DFT results

We ran r2SCAN on a sheet of ScGe2SbSe5 (space group P3m1) (1 layer) and found that its orientationally averaged effective hole mass (harmonic average) is 0.374 m0.
We ran SevenNet-l3i5 (machine-learned potential) on a (001) slab of monoclinic hafnia (space group P21/c, #14) (film thickness 7.9 Å) and found that its E_surf is 1.22 J/m2.
When a free-standing 2D crystal of InGaSeTe is calculated with HSE06@PBE (remark: doubtful), the electron affinity is 3.99 eV.
When a neutral N monovacancy in TiMoN2 (space group P-6m2, #187) (cell size N_atoms = 36) is calculated with LDA, the mean outward relaxation of the nearest neighbours around the defect is 0.011 Å and the maximum displacement of a host atom from its unrelaxed position is 0.048 Å.
When the (010) surface of Pt5NiSi3 (space group Amm2) (11.3 Å film) is calculated with PBEsol, the work function φ is 5.20 eV.
We ran HSE06 on a (11-20) slab of CuPt-ordered In2AsSb (film thickness 8.9 Å) and found that its electron affinity is 3.73 eV.
We ran r2SCAN on a (100) slab of In2AlSb3 (space group I-4m2, #119) (film thickness 9.2 Å) and found that its electron affinity is 3.84 eV.
We ran PBE on InGaAl2S6 (space group Cm, #8) (remark: doubtful) and found that its orientationally averaged effective hole mass (harmonic average) is 1.123 m0.